the (001) Na$_4$S$_4$Sn surface (space group P$\bar{4}$2$_1$c, #114) (d$_{slab}$ = 3.5 Å) was studied in r2SCAN, where its E$_{vac}$ − E$_{VBM}$ equals 5.89 eV.